First-principles data

| Formula | Space group | System | Method | Remark | Result |
|---|---|---|---|---|---|
| hexagonal GaN | P6$_3$mc | interstitial Na at the threading mixed (a+c) dislocation, b = (1/3)⟨11-23⟩, u = [0001], gliding on (1-100), lowest-energy core of those found, linear defect density 1/(10.4 Å) | r2SCAN | not checked against measurements | transition level above the bulk valence band (+1/-1, at the core) 1.37 eV |
| Si | Fd-3m | Co on Si's site at the 30° Shockley partial, Burgers vector 1/6⟨112⟩, line along ⟨110⟩, glide plane (111), core structure: glide set, with its core atoms paired along the line, one defect per 15.4 Å of line | r2SCAN | not checked against measurements | transition level above the bulk valence band (0/-1, at the core) 0.38 eV; transition level above the bulk valence band (+1/0, in the bulk) 0.19 eV; transition level above the bulk valence band (0/-1, in the bulk) 0.49 eV |
| cubic InP | F-43m | Fe on In's site at the P core of the 90° Shockley partial, Burgers vector 1/6⟨112⟩, line along ⟨110⟩, glide plane (111), core structure: glide set, with the double-period reconstruction, one defect per 16.7 Å of line | r2SCAN | not checked against measurements | transition level above the bulk valence band (0/-1, in the bulk) 0.71 eV |